DFT results

At the r2SCAN level, Cd5AuAg2 (Immm) (remark: doubtful: the cell and its end members may not have kept one structure) shows a mixing energy relative to Au3Ag and Cd3Ag in the Cmmm structure of -67.75 meV/atom.